Simulation summary

Formula, Space group, System, Method, Remark, Result
the gas-phase reaction SiH3(hmds) → SiH3 + hmds, -, hmds: bis(trimethylsilyl)amido, a collision-limit estimate on ωB97M(2)//PBE0-D3(BJ), not checked against measurements, upper limit of log10 k∞ (k∞ in s⁻¹) at 200 °C -30.5; upper limit of log10 k∞ (k∞ in s⁻¹) at 300 °C -21.8; upper limit of log10 k∞ (k∞ in s⁻¹) at 400 °C -15.7
gas-phase dissociative ionization e⁻ + ZnEt(iPr) → ZnEt + iPr⁺ + 2 e⁻, -, -, PBE0-D3(BJ)//ωB97X-D3(BJ), not checked against measurements, thermodynamic threshold energy at 0 K 9.80 eV
capture of a free electron by vapor-phase SiH2(C2H4) with dissociation to SiH2⁻ + C2H4, -, -, PBE0-D3(BJ)//ωB97X-D3(BJ), not checked against measurements, thermodynamic threshold energy at 0 K 0.92 eV
glassy InGaZnO4, -, "O atom (bonded to 1 Ga and 3 Zn; 2.74 Å from the defect) at an O vacancy (charge +2; the missing O was bonded to 1 In, 1 Ga and 1 Zn; nearest metals In at 2.1 Å, Zn at 2.2 Å, Ga at 2.4 Å, Zn at 2.9 Å and Zn at 3.0 Å)", HSE06 on r2SCAN geometries, such values missed their lab check; a learned potential made the glass, ¹⁷O quadrupole coupling C_Q (eQV_zz/h) -3.31 MHz
pristine monoclinic HfO2(-111), -, "surface Hf atom (bonded to 6 O, and to N of the adsorbate; 1.2 Å below the adsorbate-free surface's top heavy atom) beside reacted SiMe2(NMe2)2 (split into C4H12NSi (on Hf and O) and C2H6N (on Hf)), θ = 0.76 nm⁻²", HSE06 ΔSCF on r2SCAN+rVV10 geometries, "its lab check passed, but had no case like this; its calibration, in a metal, may not carry over; other products may be lower; less sure for a transition metal in a compound", Hf 4f7/2 core-electron binding energy (CEBE) from the adsorbate-free substrate's vacuum level on a scale anchored to one measured line 20.99 eV
borosilicate glass with 4 B per 15 Si and one extra In atom, -, "in the 0 charge state, mean over the most stable site of each cell", r2SCAN, the glass is a bond-switching model, "Bader effective charge of In, positive for electron loss 0.39 e; M_tot 1 μB"
beta-Si3N4, P63/m, "phosphorus atom occupying a silicon lattice site adjacent to a phosphorus atom occupying a silicon lattice site, charge 0, atom: P with 4 N at 1.54 to 1.70 Å, part of the defect", PBEsol ΔSCF on r2SCAN geometries, "such values missed their lab check, which had only other elements", P 2p core-level shift with respect to P_Si in the +1 charge state -1.42 eV
"TiBr4* dissociation to TiBr3* + Br* on the (110) face of the γ phase of TiAl, Al-terminated", -, -, rev-vdW-DF2, this method puts whole depositions too far uphill, reaction energy at infinite separation of the adsorbed species 0.27 eV
adsorbate-free Si(100)-p(2×2) with tilted Si–Si dimers, -, "etch step CH2F2(g) → CH2F (on 1 Si) + F (on 1 Si) (CH2F2 breaking its C-F bond), periodic slab with a lateral area of 1.18 nm²", r2SCAN+rVV10, not checked against measurements, "E_act (adsorbed reactants → TS) 0.19 eV; energy of the transition state with respect to the infinitely separated reactants -0.10 eV; Ea,rev 3.01 eV; overall activation barrier ΔE‡ (largest uphill difference between any state and a subsequent one) 0.19 eV"
tetragonal (P42/nmc) HfO2 with Ti on 3.12% of the cation sites, -, "stress-free, one quasi-random Hf31TiO64 cell", HSE06, not checked against measurements, one third of the trace of the optical dielectric tensor 4.49
"clean Si(001)-2×1, with its top three layers of Ge", -, "reaction SiHCl3(g) → SiHCl2* + Cl* (dissociative adsorption; the two halves go to the two atoms of one dimer) at whichever two nearby dimer atoms give the lowest path (bare Ge and bare Ge), 2.36 nm² cell", transition-state theory on RPBE//r2SCAN+rVV10, r2SCAN+rVV10 missed its lab check on barriers, log10 of the rate in s⁻¹ per unoccupied site for gas-phase reactant at 1 Torr crossing the barrier at 400 °C -5.6; log10 of the rate in s⁻¹ per unoccupied site for gas-phase reactant at 1 Torr crossing the barrier at 600 °C -4.0; log10 of the rate in s⁻¹ per unoccupied site for gas-phase reactant at 1 Torr crossing the barrier at 800 °C -3.0; log10 of the rate in s⁻¹ per unoccupied site for gas-phase reactant at 1 Torr crossing the barrier at 1000 °C -2.3
HfZrO4, Pc, "tungsten atom occupying a hafnium lattice site, defect with net charge +2 in the polar orthorhombic polymorph, (001) planes occupied alternately by hafnium and zirconium", r2SCAN, "such values missed their lab check, which had only other elements; the frozen core may make Hf's shifts 10 to 20% too large", "initial-state Hf 4f BE shift vs. pristine bulk (one atom, 3.5 Å from defect center) 0.29 eV; initial-state Hf 4f BE shift vs. pristine bulk (one atom, 3.8 Å from defect center) 0.35 eV"
reaction Mo(N(CH3)2)* → Mo(CH3NCH2)* + H* on Mo(110), -, -, r2SCAN+rVV10//rev-vdW-DF2, the same calculation in rev-vdW-DF2 missed its lab check, reaction barrier measured from the adsorbed reactant 0.70 eV
bare TiN(100) slab, -, "reaction PhSH → SH* + C6H5* (PhSH = benzenethiol), lateral cell area: 1.16 nm²", RPBE//r2SCAN+rVV10, r2SCAN+rVV10 missed its lab check on barriers, surface reaction barrier starting from the adsorbed state 0.91 eV; energy of the transition state with respect to the separated reactants 1.22 eV
gas-phase reaction Al(EtCp) → Al(CH3) + cyclo[C(CH2)CHCHCHCH], -, -, transition-state theory on ωB97M(2)//PBE0-D3(BJ) with Lindemann falloff, the same calculation in ωB97M-V missed its lab check on main-group rates, "log10(k_uni/s⁻¹) at 300 °C, 100 Pa N2 buffer gas -11.9"
pristine α-Al2O3(0001), -, "C atom (bonded to 3 H and N; one of 4 alike) of intact adsorbed Hf(NEtMe)4, θ = 0.73 nm⁻²", r2SCAN ΔSCF on r2SCAN+rVV10 geometries, not checked against measurements, "C 1s binding energy shift vs. C bound to 3 H and N in gaseous TEMAH -0.38 eV; initial-state contribution to the C 1s core-level shift relative to C bonded to 3 H and N in gas-phase Hf(NEtMe)4 0.43 eV; C 1s BE shift due to core-hole screening, relative to C coordinated by 3 H and N in gas-phase TEMAH -0.81 eV"
"GaEt3 adsorbed on hydroxylated wurtzite ZnO(0001), with 5.6 bridging OH per nm²", -, "coverage 0.92 per nm², reacted: split into GaC4H10 (on O) and C2H5 (on Zn), 1 Ga-C bond opened", HSE06-D3//r2SCAN+rVV10, not checked against measurements; the slab has an unscreened polarization field; other products may be lower, E_ads for reactive adsorption from the gas phase (negative if exothermic) -2.44 eV
one Rh atom on defect-free freestanding single-layer 1T-ZrS2, -, "adsorption geometry, 48-atom sheet under periodic boundary conditions", HSE06+rVV10 on r2SCAN+rVV10 geometries, -, HOMO energy relative to the vacuum level on the atom's side -6.34 eV; lowest unoccupied level relative to vacuum on the atom side -5.06 eV
LuAgSn, P63mc, r2SCAN structure, PBEsol + Boltzmann transport with a constant relaxation time, the same calculation in r2SCAN missed its lab check on Hall coefficients for a constant mean free path; the mean Hall coefficient's sign depends on the scattering that is assumed; so anisotropic that a polycrystal's value can lie far from the mean, ordinary Hall effect (OHE) coefficient in a weak a-axis magnetic field at 295 K (negative for electrons) 8.64 ×10⁻¹⁰ m³/C; low-field ordinary Hall coefficient RH at 295 K for B ∥ c 19.4 ×10⁻¹⁰ m³/C; orientationally averaged weak-field ordinary Hall coefficient at 295 K 12.2 ×10⁻¹⁰ m³/C
gaseous Nb(NtBu)H3, -, name: (tert-butylimido)trihydridoniobium, PBE0-D3(BJ)//ωB97X-D3(BJ), not checked against measurements, vertical ionisation energy (VIE) 9.56 eV; adiabatic ionization energy (AIE) including structural rearrangement of the cation 7.41 eV; vertical electron affinity (VEA) 0.53 eV; electron affinity E(optimized neutral) − E(optimized anion) 0.99 eV; anion VDE 1.36 eV
rupture of the Si–O linkage of Si(OSiH3)(OH)2-OSiH3 (a molecular model of SiO2) on attack by HF together with H3PO4 in water, -, "3 additional explicit water molecules, 1 M preassociated etchant, associative pathway", PBE0-D3(BJ)/SMD//B3LYP-D4, this method missed its lab check, "Gibbs free energy of the reactant complex relative to the separated reactants at 25 °C 19.6 kJ/mol; G_rel of the Si–F bond-forming, H-transfer transition state TS1 (25 °C, zero at separated reactants) 64.3 kJ/mol; ΔG of the first intermediate (adduct) vs. separated reactants at 25 °C 48.8 kJ/mol; ΔG(separated reactants → adduct Int2) at 25 °C 46.0 kJ/mol; Gibbs free energy change from the isolated reactants to transition state 3 (silicon–oxygen bond scission) at 25 °C 52.2 kJ/mol; product-complex free energy at 25 °C, referenced to the free reactants 20.2 kJ/mol"
zinc-blende AlP, -, "arsenic atom occupying an aluminum lattice site, defect charge +2, concentration 1e20 cm⁻³, carrier-phonon scattering not included", r2SCAN + T-matrix and Boltzmann transport, this method missed its lab check on dopants that give free carriers; the defect's scattering is probably a little low, κL at 200 K 84.3 W/(m·K); κL at 400 K 45.8 W/(m·K); κL at 600 K 31.9 W/(m·K)
surface reaction EtCpH(ads) → EtCp(ads) + H(ads) on Co(0001), -, EtCpH: 1-ethylcyclopentadiene, rev-vdW-DF2, this method missed its lab check, reaction barrier measured from the adsorbed reactant 0.26 eV; ETS − E(gas-phase reactant) -1.51 eV
a-InZnO (In:Zn = 1:1), -, "In atom (with a share of the trapped electrons; neighbours O at 2.21, 2.22, 2.24, 2.40 and 2.46 Å; nearest metal Zn at 3.02 Å; 2.93 Å from the defect) at interstitial H (charge -1; as a hydroxyl; nearest metals In at 2.6 Å, Zn at 2.6 Å, In at 2.6 Å, Zn at 2.7 Å and In at 2.9 Å)", r2SCAN, "a learned potential made the glass; it may ionize in a larger cell; metals trap two of the electrons, and in HSE06 such forms are almost never as stable as charge +1", Δns in the atomic sphere relative to the same atom without the defect 0.10
the reaction SiH3N(C(CH3)(NCH3))(CH3)* → SiH2N(C(CH3)(NCH3))(CH3)* + H* on Si-terminated CoSi2(111), -, -, RPBE//rev-vdW-DF2, the saddle is mainly another motion than the bond's breaking, ETS − E(gas-phase reactant) 0.84 eV
6-atom Ru nanocluster on a single-layer 1T-SnS2 nanosheet, -, "most stable configuration found, no reaction with the surface", HSE06+D3(BJ)//r2SCAN+rVV10, "the same calculation in r2SCAN+rVV10 missed its lab check; a larger cell may hold a lower, longer shape; rests on an intact structure that is metastable against reacting with the surface; the program warned about an electronic state", energy gain per atom on clustering of isolated adatoms (positive if clustering is favourable) -0.19 eV; Eb = (E_slab + n E_atom − E_cluster/slab)/n 4.23 eV
amorphous In-Ga-Zn oxide (In:Ga:Zn = 1:2:1), -, "O atom (bonded to 1 Ga and 2 Zn; 3.24 Å from the defect) at an O vacancy holding two H (charge 0; as two H on metals; the missing O was bonded to 1 Ga and 3 Zn; nearest metals Zn at 1.7 Å, Zn at 1.9 Å, Zn at 1.9 Å, Ga at 2.4 Å and In at 3.5 Å)", r2SCAN, not checked against measurements; a learned potential made the glass; includes a lasting rearrangement of the glass; with the core hole its sign may differ, initial-state O 1s core-level binding energy shift relative to the O average in the defect-free film -0.55 eV; initial-state O 1s core-level shift (CLS) from the same atom's binding energy in the pristine structure 0.08 eV
vacant O site in amorphous In–Ga–Zn oxide (In:Ga:Zn = 3:1:1), -, "sample #6 (168 atoms), Fermi level at the CBM, relative to ½O2", r2SCAN, a learned potential made the glass; not checked against measurements; the highest saddle's energy is only estimated, "combined formation (lowest) and long-range migration energy, E_f + Eb, in the +2 charge state 3.17 eV"
acid dissociation [Fe(C6H5O2)(H2O)4]²⁺ ⇌ [Fe(C6H4O2)(H2O)4]⁺ + H⁺ in water, -, "ligand, in any protonation state: catecholate", PBE0-D3(BJ)/SMD//B3LYP-D4 with no outer waters and a literature proton hydration energy, "the same calculation in ωB97M-V/SMD missed its lab check; the method's mean absolute error on like measurements is 4.1 log units; a ligand is largely a radical, so the oxidation state is only formal", −log₁₀ Ka (T = 25 °C) -4.9
acid dissociation [In(OH)(H2O)5]²⁺ ⇌ [In(OH)2(H2O)4]⁺ + H⁺ in water, -, -, ωB97M-V/SMD//B3LYP-D4 with 12 explicit outer waters, this method missed its lab check; the method's mean absolute error on like measurements is 1.6 log units, −log₁₀ Ka (T = 25 °C) 3.1; ΔG°_rxn(25 °C) 17.9 kJ/mol
the gas-phase reaction Be(OEt)2 → Be(OEt) + OEt, -, -, a collision-limit estimate on PBE0-D3(BJ), not checked against measurements, upper limit of log10 k∞ (k∞ in s⁻¹) at 200 °C -33.7; upper limit of log10 k∞ (k∞ in s⁻¹) at 300 °C -24.4; upper limit of log10 k∞ (k∞ in s⁻¹) at 400 °C -17.8
Te-I, -, boron interstitial defect, r2SCAN+rVV10, -, "net atomic charge of B from Bader analysis, defect charge state +1 -0.06 e; net atomic charge of B from Bader analysis, defect charge state 0 -0.06 e; net atomic charge of B from Bader analysis, defect charge state -1 -0.07 e"